DFT results

r2SCAN meta-GGA gives CaRhAs (P213) (at 2 GPa) a density of states within about 0.4 eV of the Fermi level of 0.310 states/eV per atom.